DFT results

[r2SCAN] NiCo3Zr5 in I4mm: ΔE_f = -0.28 eV per atom
[PBE] In2TeSe in R-3m: ΔE_f = -0.35 eV per atom
[r2SCAN] calcium magnesium silicide in P4/nmm: ΔE_f = -0.48 eV per atom
[r2SCAN] Pd2LiH in I4/mmm: ΔE_f = -0.33 eV per atom
[optB86b-vdW] 4Hc-tantalum diselenide in P6_3mc: ΔE_f = -0.82 eV per atom
[r2SCAN+rVV10] Hg2AgSbF6 in P-31m: ΔE_f = -1.82 eV per atom
[r2SCAN+D4] AlSiCN in P3m1: ΔE_f = -0.97 eV per atom
[PBEsol] RhHfGe in P-62m: ΔE_f = -0.92 eV per atom
[r2SCAN+rVV10] Tl4O in P-3m1: ΔE_f = -0.36 eV per atom
[HSE06] Al2GeSiS2 in P21/m: ΔE_f = -0.66 eV per atom
[r2SCAN+rVV10] ThBiN in P4/nmm: ΔE_f = -1.39 eV per atom
[r2SCAN+rVV10] LiAl2Se3I in Cm: ΔE_f = -1.08 eV per atom
[PBE] AlIrLi2 in Fm-3m: ΔE_f = -0.22 eV per atom
[r2SCAN] ScHfRu2 in Fm-3m: ΔE_f = -0.79 eV per atom
[r2SCAN+rVV10] NaCsSe in P6_3/mmc: ΔE_f = -1.26 eV per atom
[r2SCAN] CrB-type YGe in Cmcm: ΔE_f = -0.98 eV per atom
[r2SCAN+rVV10] silver(I) nitrate in R3m: ΔE_f = -0.32 eV per atom; vs experiment: AgNO3 (Pbca): formation enthalpy = -124.4 kJ/mol (298 K)
[r2SCAN] Cu3LiS8 in C2/m: ΔE_f = -0.31 eV per atom
[r2SCAN] CdHgRh in I4/mmm: ΔE_f = -0.02 eV per atom
[r2SCAN] Li4TiB4 in P-3m1: ΔE_f = -0.47 eV per atom
[vdW-DF3-opt2] OsLu2Cl2 in R-3m, NM calculation: ΔE_f = -1.24 eV per atom
[r2SCAN] MnTi2B2 in P4/mbm: ΔE_f = -0.75 eV per atom
[r2SCAN] post-aragonite SrCO3 in Pmmn: ΔE_f = -2.37 eV per atom; vs experiment: SrCO3 (Pnma): formation enthalpy = -290 kcal/mol (298 K)
[HSE06] AlGaPt2Ta2 in Pmmn: ΔE_f = -0.70 eV per atom